cubic strontium indium oxide SrIn2O4 (Fd-3m) by BLYP (remark: doubtful: it includes the strain energy of another functional's geometry) => E_form -2.00 eV per atom
CdZnS2 (I-42d) by DFT-PBEsol => E_form -0.73 eV per atom
monoclinic In2Ge2ScGaSe6 (C2) by DFT-r2SCAN => E_form -0.63 eV per atom
trigonal Ti2NbC2N (P3m1) by SCAN => E_form -1.18 eV per atom
tetragonal Sc2AuAg3 intermetallic (P4mm) by AM05 (remark: doubtful: it includes the strain energy of another functional's geometry) => E_form -0.45 eV per atom
TaAlAg4 (F-43m) by DFT-HSE06 => E_form 0.59 eV per atom
cubic Pt7Cu intermetallic (Fm-3m) by DFT-r2SCAN => E_form -0.09 eV per atom
rhombohedral scandium indium nitride ScInN2 (R3m) by optB88-vdW => E_form -0.93 eV per atom
hexagonal TaAu3 intermetallic (P-6m2) by DFT-PBEsol => E_form -0.04 eV per atom
Zn5STe4 (I-4m2) by PET-OMAD-S (machine-learned potential) => E_form -0.46 eV per atom
rhombohedral Sc2Au3In2 intermetallic (R-3m) by DFT-r2SCAN => E_form -0.61 eV per atom
Sn4Se3S5 (Cm) by vdW-DF2 (remark: doubtful: it includes the strain energy of another functional's geometry) => E_form -0.40 eV per atom
tetragonal GaNaGeO4 (I-4) by RPA@r²SCAN => E_form -2.04 eV per atom
rhombohedral Cd3BeTeSe3 (R3m) by DFT-PBEsol => E_form -0.52 eV per atom
tetragonal Ga5P2As3 (I-4m2) by DFT-r2SCAN => E_form -0.47 eV per atom
rhombohedral cadmium zinc oxide Cd3ZnO4 (R3m) by MACE-MPA-0 (machine-learned potential) => E_form -1.21 eV per atom